tetragonal CuGeMg₂Se₄ in I4̄2m by r²SCAN+rVV10 -> Cu–Se nearest-neighbor distance 2.41 Å, Ge–Se nearest-neighbor distance 2.56 Å, Mg–Se nearest-neighbor distance 2.56 Å